Computed values

LDA gives brookite TiO2 (Pbca) (+1.6% uniaxial strain along [001], other dimensions held) a computed E_gap of 2.25 eV. Experiment gives unstrained TiO2 (brookite, Pbca) a band gap of 3.2 eV (approximate).

B3LYP gives Li2SnSe3 (Imm2) a computed E_gap of 2.13 eV.

PBEsol gives NbWMoC3 (Amm2) a computed E_gap of 0.00 eV.

r²SCAN predicts that TaWIr₆ (P6̄m2) has a computed E_gap of 0.00 eV.

HSE06 gives LiAsF₆ (Fm3̄m) a computed E_gap of 8.17 eV.

r²SCAN+rVV10 gives GeSb₂STe₃ (R3m) a computed E_gap of 0.28 eV.

HSE12s gives Ru₃Ga (Fm3̄m) (on the lattice of Fe3Ga) a computed E_gap of 0.00 eV.

B3PW91 predicts that ScGa4N5 (I-4m2) has a computed E_gap of 3.34 eV.